According to rev-vdW-DF2, the reaction I2* → 2 I* on Al-terminated γ-TiAl(110) (remark: the saddle is mainly another motion than the bond's breaking) has a I-I distance in the transition state (breaking bond) of 3.02 Å, a magnitude of the transition state's imaginary frequency (rigid slab) of 42 cm-1, a net Bader charge on the adsorbate in the transition state of -0.72 e and a zero-point correction to the forward barrier of 0.00 eV.